With DFT-r2SCAN, we obtain for Dy2CuGe4O12 in P-1 (remark: 4f moments left out; the magnetic order is undecided) a total magnetic moment per atom of 0.1 μB/atom.
Calculations on Ir7 Nb5 in #25 with DFT-r2SCAN yield a total magnetic moment per atom of 0.0 μB/atom.